crystal; space group; case; functional; work function Φ [eV]
CGe3La2Th3; P63/mcm; (0001) slab; r2SCAN; 2.5
Bi2NiSm5; I4/mcm; (100) slab; r2SCAN; 3.5
O19Ti10; C2/m; (110) slab; r2SCAN; 4.3
Ge2Zr; Cmcm; (131) slab; r2SCAN; 4.3
AlCu3; Pmmn; (001) slab; r2SCAN+rVV10; 4.8
LiOs4Ta3; I4/mmm; (116) slab; r2SCAN; 4.3
Ba2Ir3O10; C2/m; (001) slab; r2SCAN; 4.9
Ba2Gd5Sb3Te4; R-3m; (01-18) surface; r2SCAN; 3.1
HgPb3; Pm-3m; (211) surface; r2SCAN; 4.0
AlRe4V2W; I4/mmm; (100) slab; r2SCAN; 5.0
ThNi; Cmcm; (010) surface; r2SCAN; 2.7
Ag3As2O7; P21/c; (10-1) surface; r2SCAN; 6.5
C4Hg2Ta3Zr2; P-3m1; (0001) slab; r2SCAN; 4.4
Al12In4Mg13; I-43m; (100) slab; r2SCAN; 4.0
B4Ti3; Immm; (001) slab; r2SCAN; 3.7
Zr6Pd2Hg; I4/mmm; (107) surface; r2SCAN; 3.8
Hf2InS6Zr; P-31m; (0001) slab; r2SCAN+rVV10; 4.1
Al2Ge2Sr; I4/mmm; (105) slab; r2SCAN; 3.3
Ti2N; Fd-3m; (100) surface; r2SCAN; 3.6
AlRu6Si2Ti3; C2/m; (010) slab; r2SCAN; 4.5
ThV2Si2N; P4/mmm; (001) surface; r2SCAN; 3.0
Hg3N4Nb3Ta6; P-31m; (0001) slab; PBEsol; 4.7
Os3Ru2V; P-62m; (10-13) slab; r2SCAN; 4.5
Mg5Rh4Hg2; R-3m; (0001) surface; r2SCAN; 4.1